| crystal | theory | remark | theoretical optical band gap (Tauc) [eV] | refractive index at 633 nm |
|---|---|---|---|---|
| HfO₂-Y₂O₃-SiO₂ glass (21.2 mol% Y₂O₃ and 7.3 mol% SiO₂, balance HfO₂) | r2SCAN with HSE06's shift | a learned potential made the glass | 5.54 | 2.023 |
| amorphous Al32Si30B22Ba16 oxide | r2SCAN with HSE06's shift | a learned potential made the glass | 6.53 | 1.564 |